DFT results

Compound; System; Method; Remark; Result
C(0001) (graphite); one impact of a neutral 14 eV Ar atom, impact at 45° to the surface normal on a slab at 0 K, incoming line at perpendicular distances of 1.90 and 0.92 Å from two uppermost C atoms, depth positive below the highest host atom and negative above; r2SCAN molecular dynamics; one trajectory, not a mean; "instantaneous depth of the bombarding particle 58.6 fs into the trajectory -1.80 Å; instantaneous depth of the bombarding particle 70.8 fs into the trajectory -2.09 Å; instantaneous depth of the bombarding particle 82.8 fs into the trajectory -2.42 Å; instantaneous depth of the bombarding particle 94.8 fs into the trajectory -2.76 Å; instantaneous depth of the bombarding particle 106.8 fs into the trajectory -3.11 Å"
clean (100) surface of tungsten; one impact of a neutral 8 eV He atom, incidence along the surface normal, impact parameter 1.08 Å with respect to first-layer W and 1.44 Å with respect to W at 1.5 Å depth, surface temperature 0 K, depth counted downward from the top host atom; r2SCAN molecular dynamics; one trajectory, not a mean; "instantaneous depth of the bombarding particle 23.5 fs into the trajectory -0.29 Å; instantaneous depth of the bombarding particle 34.1 fs into the trajectory -0.76 Å; instantaneous depth of the bombarding particle 38.4 fs into the trajectory -1.41 Å; instantaneous depth of the bombarding particle 42 fs into the trajectory -2.05 Å; instantaneous depth of the bombarding particle 49 fs into the trajectory -3.33 Å"
rearranged form of amorphous Si3N4 with NH2 and NH; one impact of a neutral 35 eV Ar atom, incident along the normal, aimed at a point 0.1 Å from the middle of the widest gap between the top atoms, on a line that passes 1.87 Å from H 2.1 Å below the top and 0.54 Å from N 3.1 Å below the top, slab at 0 K, depths below the host's highest atom, negative above it; r2SCAN molecular dynamics; "the slab is thin for this impact; one trajectory, not a mean; a learned potential made the glass"; "instantaneous depth of the bombarding particle 1 fs into the trajectory -0.60 Å; instantaneous depth of the bombarding particle 6 fs into the trajectory 0.05 Å; instantaneous depth of the bombarding particle 11 fs into the trajectory 0.70 Å; instantaneous depth of the bombarding particle 16.1 fs into the trajectory 1.34 Å; instantaneous depth of the bombarding particle 22 fs into the trajectory 1.98 Å; instantaneous depth of the bombarding particle 31.1 fs into the trajectory 2.60 Å"
a-SiO₂ surface model carrying 1.4 free OH per square nanometre; one impact of a neutral 35 eV Ar atom, incident along the normal, aimed at a point 0.1 Å from the highest Si atom, on a line that passes 1.28 Å from O at the top and 1.96 Å from H 0.1 Å above the top, slab at 0 K, depths below the host's highest atom, negative above it; r2SCAN molecular dynamics; "one trajectory, not a mean; a learned potential made the glass"; "instantaneous depth of the bombarding particle 39.8 fs into the trajectory -0.33 Å; instantaneous depth of the bombarding particle 56.2 fs into the trajectory -0.81 Å; instantaneous depth of the bombarding particle 71 fs into the trajectory -1.31 Å; instantaneous depth of the bombarding particle 86 fs into the trajectory -1.81 Å"
silicon (100) (clean p(2×2) buckled-dimer starting surface, added chlorine coverage 10.2 nm⁻²); one impact of a neutral 25 eV Ar atom, incident along the normal, aimed at a point 0.1 Å from the middle of the widest gap between the top atoms, on a line that passes 0.29 Å from Cl 1.1 Å below the top and 0.60 Å from Si 3.0 Å below the top, slab at 0 K, depths below the host's highest atom, negative above it; r2SCAN molecular dynamics; one trajectory, not a mean; "instantaneous depth of the bombarding particle 1.2 fs into the trajectory -2.55 Å; instantaneous depth of the bombarding particle 7.1 fs into the trajectory -1.90 Å; instantaneous depth of the bombarding particle 13.1 fs into the trajectory -1.25 Å; instantaneous depth of the bombarding particle 19.4 fs into the trajectory -0.61 Å; instantaneous depth of the bombarding particle 24.2 fs into the trajectory -0.25 Å; instantaneous depth of the bombarding particle 34.3 fs into the trajectory 0.00 Å"